Simulation summary

With DFT (r2SCAN), we obtain for YCo$_2$ (space group #191) (nonmagnetic calculation) a ΔH$_f$ of 0.12 eV/atom.
With DFT (PBE), we obtain for Cs$_3$NiBr$_5$ (space group #140) a ΔH$_f$ of -1.32 eV/atom.
With DFT (PBE), we obtain for CaSO4 (space group P6222) a ΔH$_f$ of -2.18 eV/atom. Experimentally, it has a formation enthalpy of -339.21 kcal/mol (soluble, β).
Calculations on stannite Cu$_2$HgGeTe$_4$ with r2SCAN+rVV10 yield a ΔH$_f$ of -0.12 eV/atom.